GGA-PBEsol predicts that Ni₅CuIn₄ (P4/mmm) has an enthalpy of formation of -0.10 eV per atom.

GGA-PBEsol predicts that SrSc₂HfO₆ (R-3) has an enthalpy of formation of -3.43 eV per atom.

HSE gives Ba₃CaHf₂O₈ (P-3m1) an enthalpy of formation of -3.17 eV per atom.

PBEsol+D3(BJ) gives Ba₂AuN (R-3m) (remark: doubtful: it includes the strain energy of another functional's geometry) an enthalpy of formation of -0.55 eV per atom.

HSE gives Rb₂ReCl₆ (Fm-3m) an enthalpy of formation of -1.45 eV per atom.

r²SCAN gives sodium hexafluoroaluminate (I4/mmm) an enthalpy of formation of -3.28 eV per atom. Measurements on Na3AlF6 (cryolite, P21/c) find a formation enthalpy of -3318 kJ/mol (298 K).

r²SCAN gives C₁₄H₁₀N₄Se₄ (P-1) (remark: doubtful: it includes the strain energy of another functional's geometry) an enthalpy of formation of 0.13 eV per atom.

LAK predicts that MgHfCu₄ (F-43m) (remark: doubtful: it includes the strain energy of another functional's geometry) has an enthalpy of formation of -0.10 eV per atom.